ZrHfO4 in Pc, No. 7, complex of a La-for-Hf substitution and a W-for-Hf substitution (La_Hf–W_Hf), polar orthorhombic phase, Hf and Zr in alternate (001) planes, charge -1, spin 1, about C1 symmetry, nucleus: W with 7 O at 2.02 to 2.19 Å, part of the defect and with the most spin by HSE06 (remark: transition-metal guests' couplings missed their lab check; the orbital term is left out, and may be large; the isotropic part lacks core polarization; in a test radical the isotropic part was over 25% off the all-electron value) → axial hyperfine parameter b for ¹⁸³W (with A∥ = a + 2b) 8.13 MHz